DFT results

LiMnNp2O8 (Cmmm)
functional: r2SCAN
formation energy per atom: -2.70 eV/atom

Sc2Zn3Ga2 (C2/m)
functional: r2SCAN
wavelength of the reflectance dip: 440 nm
reflectivity at the dip wavelength: 48 %

Al4IrNiY2 (No. 38)
functional: r2SCAN
small-sphere absorption in water over the 400–700 nm range: 18 μm²/μm³
small-sphere absorption in water over the 700–1350 nm range: 5.7 μm²/μm³

IrKIO6 (No. 149)
functional: r2SCAN
magnetization: 0.083 T

GaBaPO (No. 156)
functional: r²SCAN shifted to the HSE06 gap
calculated absorption edge offset above E_g: 0.06 eV
direct absorption edge (α = 10 μm⁻¹): 2.74 eV
589 nm absorption coefficient due to k-conserving transitions: 0.00 per μm
ideal solar cell efficiency η (thickness L = 0.5 μm, direct absorption): 12.9 %

VMgLiO4 (No. 63)
functional: r²SCAN with spin–orbit coupling
valence-band spin splitting: 0.00 meV
valence-band spin-splitting strength α_v: 0.00 eV Å
CB spin splitting: 0.00 meV
k-linear conduction-band spin-splitting coefficient: 0.00 eV Å

GaRhCaGe2 (No. 119)
functional: r2SCAN
formation energy per atom: -0.54 eV/atom

Cs2TiF7 (C2/c)
functional: r2SCAN
volume per atom: 18.3 Å^3/atom

PtNi3V (No. 8)
functional: r2SCAN
average Bader volume of V: 9.0 Å^3
average Bader volume of Ni: 11.0 Å^3
average Bader volume of Pt: 17.4 Å^3

Ba2PdAg2 (C2/m)
functional: r2SCAN
resistivity × MFP, worst axis: 38.3 ×10⁻¹⁶ Ω m²

ZnBaOTe (No. 63)
functional: r²SCAN+rVV10
energy spacing of the two uppermost valence bands: 0.15 eV

AuPd7P2 (No. 139)
functional: r2SCAN
L* value: 75
CIE a*: 5
b* (CIELAB color): 0.00
CIELAB chroma C*: 5